Calculated properties

formula; space group; system; theory; result
Au3TaS2Te2; Cmm2; Bi substituting for S, under -0.8% of biaxial strain in the (010) plane (on the ordered crystal's own axes), 12.5% Bi; vdW-DF-cx; "computed largest E_g near the Fermi energy 0.635 eV; computed electronic gap between occupied and empty levels 0.000 eV"
LiMn2InTe4; I-42m, No. 121; neutral In_Mn defect, supercell of 32 atoms; HSEsol; "computed largest E_g near the Fermi energy 1.303 eV; total spin magnetic moment of the cell 4 μ_B; maximum spin magnetic moment on a single atom 4.417 μ_B"
Sr2CaO3; P-3m1; N substituting for O (next to 3 Ca and 3 Sr), under -2.4% of biaxial strain in the (0001) plane ({111} on the underlying cubic axes), 8.33% N; PBE0; "computed largest E_g near the Fermi energy 2.848 eV; computed electronic gap between occupied and empty levels 0.000 eV; total spin magnetic moment of the cell 1 μ_B; maximum spin magnetic moment on a single atom 0.602 μ_B"
Si2CO6; C2, No. 5; -; PBEsol; "computed largest E_g near the Fermi energy 6.158 eV; computed electronic gap between occupied and empty levels 6.158 eV"